Simulation summary

formula & symmetry & case & functional & remark & result \\
\hline
4H-silicon carbide & P6_3mc, No. 186 & Pb_Si, 4H structure, h site of the Si sublattice, 1 × 10^20 charge-neutral defects per cm³ & HSE06 (partly with r2SCAN force constants) + T-matrix and Boltzmann transport & the same calculation in r2SCAN missed its lab check; from a small supercell, whose images affect the defect strongly & mean phonon-defect scattering rate from the force-constant change alone (2 THz) 0.031 ns⁻¹; mean phonon-defect scattering rate from the force-constant change alone (3 THz) 0.20 ns⁻¹; mean phonon-defect scattering rate from the force-constant change alone (4 THz) 0.84 ns⁻¹; mean phonon-defect scattering rate from the force-constant change alone (6 THz) 11 ns⁻¹; mean phonon-defect scattering rate from the force-constant change alone (8 THz) 89 ns⁻¹; mean phonon-defect scattering rate from the force-constant change alone (12 THz) 34 ns⁻¹ \\
cubic boron arsenide & - & Hf_B, defect charge +1, Hf in a relaxed off-site position, scattering by free carriers excluded, 1e20 defects per cm³ & HSE06 (partly with r2SCAN force constants) + T-matrix and Boltzmann transport & the same calculation in r2SCAN missed its lab check on dopants that give free carriers; from a small supercell, whose images affect the defect strongly & mean phonon-defect scattering rate from the force-constant change alone (1.5 THz) 0.74 ns⁻¹; mean phonon-defect scattering rate from the force-constant change alone (2 THz) 2.6 ns⁻¹; mean phonon-defect scattering rate from the force-constant change alone (3 THz) 21 ns⁻¹; mean phonon-defect scattering rate from the force-constant change alone (4 THz) 150 ns⁻¹; mean phonon-defect scattering rate from the force-constant change alone (6 THz) 94 ns⁻¹; mean phonon-defect scattering rate from the force-constant change alone (8 THz) 87 ns⁻¹ \\
wurtzite gallium nitride & - & La_Ga, neutral charge state, defect density 1×10²⁰ cm⁻³ & PBEsol (partly with r2SCAN force constants) + T-matrix and Boltzmann transport & the same calculation in r2SCAN missed its lab check; from a small supercell, whose images affect the defect strongly & mean phonon-defect scattering rate from the force-constant change alone (1 THz) 0.32 ns⁻¹; mean phonon-defect scattering rate from the force-constant change alone (1.5 THz) 1.9 ns⁻¹; mean phonon-defect scattering rate from the force-constant change alone (2 THz) 8.9 ns⁻¹; mean phonon-defect scattering rate from the force-constant change alone (3 THz) 170 ns⁻¹; mean phonon-defect scattering rate from the force-constant change alone (4 THz) 73 ns⁻¹; mean phonon-defect scattering rate from the force-constant change alone (6 THz) 31 ns⁻¹ \\
2H-aluminum nitride & - & As_Al, neutral charge state, defect density 1×10²⁰ cm⁻³ & PBEsol (partly with r2SCAN force constants) + T-matrix and Boltzmann transport & the same calculation in r2SCAN missed its lab check & mean phonon-defect scattering rate from the force-constant change alone (2 THz) 2.7 ns⁻¹; mean phonon-defect scattering rate from the force-constant change alone (3 THz) 27 ns⁻¹; mean phonon-defect scattering rate from the force-constant change alone (4 THz) 200 ns⁻¹; mean phonon-defect scattering rate from the force-constant change alone (6 THz) 100 ns⁻¹; mean phonon-defect scattering rate from the force-constant change alone (8 THz) 95 ns⁻¹; mean phonon-defect scattering rate from the force-constant change alone (12 THz) 95 ns⁻¹ \\
diamond-cubic Ge & Fd-3m & Cr on Ge's site, charge -1, 3 unpaired electrons, no free-carrier scattering, 1e20 defects/cm³ & HSE06 (partly with r2SCAN force constants) + T-matrix and Boltzmann transport & the same calculation in r2SCAN missed its lab check on dopants that give free carriers; leaves out scattering by the defect's spin or reorientation; from a small supercell, whose images affect the defect strongly & mean phonon-defect scattering rate from the force-constant change alone (0.5 THz) 7.2 ns⁻¹; mean phonon-defect scattering rate from the force-constant change alone (1 THz) 160 ns⁻¹; mean phonon-defect scattering rate from the force-constant change alone (1.5 THz) 38 ns⁻¹; mean phonon-defect scattering rate from the force-constant change alone (2 THz) 110 ns⁻¹; mean phonon-defect scattering rate from the force-constant change alone (3 THz) 74 ns⁻¹; mean phonon-defect scattering rate from the force-constant change alone (4 THz) 17 ns⁻¹ \\
MgO & Fm-3m & Ge on Mg's site, charge +2, no free-carrier scattering, 1e20 defects/cm³ & r2SCAN + T-matrix and Boltzmann transport & this method missed its lab check on dopants that give free carriers; the defect's scattering is probably a little low & mean phonon-defect scattering rate from the force-constant change alone (2 THz) 0.16 ns⁻¹; mean phonon-defect scattering rate from the force-constant change alone (3 THz) 0.72 ns⁻¹; mean phonon-defect scattering rate from the force-constant change alone (4 THz) 2.0 ns⁻¹; mean phonon-defect scattering rate from the force-constant change alone (6 THz) 31 ns⁻¹; mean phonon-defect scattering rate from the force-constant change alone (8 THz) 90 ns⁻¹; mean phonon-defect scattering rate from the force-constant change alone (12 THz) 140 ns⁻¹ \\
beta-Ga2O3 & C2/m & Cr on Ga's site, octahedral Ga site, neutral, 3 unpaired electrons, 1e20 defects/cm³ & PBEsol (partly with r2SCAN force constants) + T-matrix and Boltzmann transport & the same calculation in r2SCAN missed its lab check; leaves out scattering by the defect's spin or reorientation; the longest shear waves are probably too slow & mean phonon-defect scattering rate from the force-constant change alone (1 THz) 0.033 ns⁻¹ \\
β-silicon nitride & P6_3/m, No. 176 & Mn_Si, defect density 1e20 cm-3, -2 charge state, 5 unpaired spins, electron-phonon scattering not included & HSE06 (partly with r2SCAN force constants) + T-matrix and Boltzmann transport & the same calculation in r2SCAN missed its lab check on dopants that give free carriers; the defect's scattering is probably a little low; leaves out scattering by the defect's spin or reorientation; this method makes the pure crystal's conductivity far too high & mean phonon-defect scattering rate from the force-constant change alone (2 THz) 1.2 ns⁻¹; mean phonon-defect scattering rate from the force-constant change alone (3 THz) 17 ns⁻¹; mean phonon-defect scattering rate from the force-constant change alone (4 THz) 33 ns⁻¹; mean phonon-defect scattering rate from the force-constant change alone (6 THz) 250 ns⁻¹; mean phonon-defect scattering rate from the force-constant change alone (8 THz) 190 ns⁻¹; mean phonon-defect scattering rate from the force-constant change alone (12 THz) 140 ns⁻¹ \\
zinc-blende Ge0.5Si0.5 & - & O_Ge, ordered host, q = 0, O relaxes off-site to an interstitial-like position next to a vacancy, n_def = 1 × 10²⁰ cm⁻³ & HSE06 (partly with r2SCAN force constants) + T-matrix and Boltzmann transport & the same calculation in r2SCAN missed its lab check; from a small supercell, whose images affect the defect strongly; the real, disordered material conducts heat much less well & mean phonon-defect scattering rate from the force-constant change alone (0.5 THz) 0.057 ns⁻¹; mean phonon-defect scattering rate from the force-constant change alone (1 THz) 1.1 ns⁻¹; mean phonon-defect scattering rate from the force-constant change alone (1.5 THz) 11 ns⁻¹; mean phonon-defect scattering rate from the force-constant change alone (2 THz) 120 ns⁻¹; mean phonon-defect scattering rate from the force-constant change alone (3 THz) 94 ns⁻¹; mean phonon-defect scattering rate from the force-constant change alone (4 THz) 120 ns⁻¹ \\
C & Fd-3m & Bi on C's site, charge +1, no free-carrier scattering, 1e20 defects/cm³ & HSE06 (partly with r2SCAN force constants) + T-matrix and Boltzmann transport & the same calculation in r2SCAN missed its lab check on dopants that give free carriers; from a small supercell, whose images affect the defect strongly & mean phonon-defect scattering rate from the force-constant change alone (4 THz) 0.22 ns⁻¹; mean phonon-defect scattering rate from the force-constant change alone (6 THz) 1.2 ns⁻¹; mean phonon-defect scattering rate from the force-constant change alone (8 THz) 4.2 ns⁻¹; mean phonon-defect scattering rate from the force-constant change alone (12 THz) 38 ns⁻¹; mean phonon-defect scattering rate from the force-constant change alone (16 THz) 180 ns⁻¹; mean phonon-defect scattering rate from the force-constant change alone (24 THz) 100 ns⁻¹ \\
c-boron nitride & - & S_N, charge state +1, free-carrier scattering neglected, defect concentration 1 × 10²⁰ cm⁻³ & HSE06 (partly with r2SCAN force constants) + T-matrix and Boltzmann transport & the same calculation in r2SCAN missed its lab check on dopants that give free carriers; the defect's scattering is probably a little low & mean phonon-defect scattering rate from the force-constant change alone (3 THz) 0.013 ns⁻¹; mean phonon-defect scattering rate from the force-constant change alone (4 THz) 0.042 ns⁻¹; mean phonon-defect scattering rate from the force-constant change alone (6 THz) 0.26 ns⁻¹; mean phonon-defect scattering rate from the force-constant change alone (8 THz) 0.97 ns⁻¹; mean phonon-defect scattering rate from the force-constant change alone (12 THz) 5.9 ns⁻¹; mean phonon-defect scattering rate from the force-constant change alone (16 THz) 33 ns⁻¹ \\
bixbyite indium oxide & Ia-3, No. 206 & La_In, indium site of C2 point symmetry, uncharged, [defect] = 1 × 10²⁶ m⁻³ & r2SCAN + T-matrix and Boltzmann transport & this method missed its lab check & mean phonon-defect scattering rate from the force-constant change alone (0.5 THz) 0.021 ns⁻¹; mean phonon-defect scattering rate from the force-constant change alone (1 THz) 0.36 ns⁻¹; mean phonon-defect scattering rate from the force-constant change alone (1.5 THz) 2.6 ns⁻¹; mean phonon-defect scattering rate from the force-constant change alone (2 THz) 20 ns⁻¹; mean phonon-defect scattering rate from the force-constant change alone (3 THz) 40 ns⁻¹; mean phonon-defect scattering rate from the force-constant change alone (4 THz) 26 ns⁻¹ \\